Simulation summary

| compound | symmetry | method | HSE06 gap's slope with pressure [meV per GPa] |
|---|---|---|---|
| Cs2NaP7 | P1 | HSE06, on r2SCAN's cells | 57.0 |